Calculated properties

DFT (r2SCAN) run on Bi1 Cr1 F1 O4 (#12) finished: phonon cut-off frequency ν_max = 1043 cm^-1, highest long-wavelength LO phonon frequency ωLO = 1043 cm^-1, centroid of the phonon DOS = 345 cm^-1, Debye temperature from the mean phonon frequency = 661 K, width of the widest forbidden frequency range between phonon bands = 341 cm^-1, zero-point energy = 64.1 meV per atom
r²SCAN+rVV10 run on ordered Sn₀.₅Ge₀.₅Te (#6) (remark: may be too low, without LO-TO splitting) finished: phonon cut-off frequency ν_max = 164 cm^-1
DFT (r2SCAN) run on As1 Cl1 Nb1 O5 Rb1 (#129) finished: phonon cut-off frequency ν_max = 1016 cm^-1, highest long-wavelength LO phonon frequency ωLO = 1016 cm^-1, centroid of the phonon DOS = 338 cm^-1, Debye temperature from the mean phonon frequency = 649 K, width of the widest forbidden frequency range between phonon bands = 228 cm^-1, zero-point energy = 62.9 meV per atom
DFT (r2SCAN) run on N2 Sc1 Y1 (#166) finished: phonon cut-off frequency ν_max = 620 cm^-1, centroid of the phonon DOS = 331 cm^-1, Debye temperature from the mean phonon frequency = 634 K, width of the widest forbidden frequency range between phonon bands = 0 cm^-1, zero-point energy = 61.5 meV per atom, specific heat cv at 298 K = 0.492 J/(g K)
r²SCAN+rVV10 run on Ca1 Cu1 Te3 Y1 (#11) finished: phonon cut-off frequency ν_max = 213 cm^-1, highest long-wavelength LO phonon frequency ωLO = 213 cm^-1, centroid of the phonon DOS = 115 cm^-1, Debye temperature from the mean phonon frequency = 221 K, width of the widest forbidden frequency range between phonon bands = 0 cm^-1, zero-point energy = 21.4 meV per atom
r²SCAN+rVV10 run on As3 Sn4 (#166) finished: phonon cut-off frequency ν_max = 170 cm^-1, centroid of the phonon DOS = 109 cm^-1, Debye temperature from the mean phonon frequency = 208 K, width of the widest forbidden frequency range between phonon bands = 0 cm^-1, zero-point energy = 20.2 meV per atom, specific heat cv at 298 K = 0.243 J/(g K)
DFT (r2SCAN) run on AgAsSeS (Pm) (remark: may be too low, without LO-TO splitting) finished: phonon cut-off frequency ν_max = 412 cm^-1
r²SCAN+rVV10 run on Cl3 Y2 (#12) finished: phonon cut-off frequency ν_max = 279 cm^-1, highest long-wavelength LO phonon frequency ωLO = 269 cm^-1, centroid of the phonon DOS = 167 cm^-1, Debye temperature from the mean phonon frequency = 321 K, width of the widest forbidden frequency range between phonon bands = 0 cm^-1, zero-point energy = 31.1 meV per atom